DFT results

Cl impurity at the Sigma 3 (111) symmetric tilt boundary about [1-10] in bcc W, areal solute density 1/0.70 nm⁻² | RPBE (remark: the same calculation in r2SCAN missed its lab check) | segregation energy at the most stable site, relative to a substitutional site in bulk W (negative = favorable segregation) -2.00 eV
ruthenium segregated at the W(001)∥TiN(001) coincidence interface, solute at the most compressed of the W sites, 0.80 nm² of interface per solute, matching 8:9 surface unit cells, rotated 45°, TiN at -0.2% and -0.2% strain | r2SCAN (remark: not checked against measurements; an idealized interface, with no sites tried inside the TiN) | energy change on moving the solute from a substitutional site in bulk W to the segregation site -1.63 eV